| compound | system | theory | result |
|---|---|---|---|
| Si0.5Ge0.5(100)-(2×1):Cl surface with one Cl bonded to each dimer atom | recoil ejection of GeCl from the surface, kick 25° from the outward normal at a random open azimuth to the group GeCl as a whole, which has 2 Ge-Ge and 1 Ge-Si bonds to the surface and whose Ge lies 2.05 Å below the highest atom, 1.22 nm² cell at 0 K, one trajectory after a recoil of 7.157 eV | r2SCAN molecular dynamics | kinetic energy of the GeCl along the normal (at 17.99 fs) 4.97 eV; kinetic energy of the GeCl along the normal (at 34.51 fs) 3.47 eV; kinetic energy of the GeCl along the normal (at 57.57 fs) 2.24 eV; kinetic energy of the GeCl along the normal (at 85.19 fs) 1.73 eV; kinetic energy of the GeCl along the normal (at 113.01 fs) 1.39 eV; kinetic energy of the GeCl along the normal (at 148.78 fs) 1.09 eV |
| Ge(100)-(2×1), with one Cl on each dimer atom | recoil ejection of GeCl from the surface, kick along the outward normal to the group GeCl as a whole, which has 3 Ge-Ge bonds to the surface and whose Ge lies 2.03 Å below the highest atom, 1.28 nm² cell at 0 K, one trajectory after a recoil of 6.496 eV | r2SCAN molecular dynamics | kinetic energy of the GeCl along the normal (at 168.67 fs) 0.92 eV; kinetic energy of the GeCl along the normal (at 213.33 fs) 0.68 eV |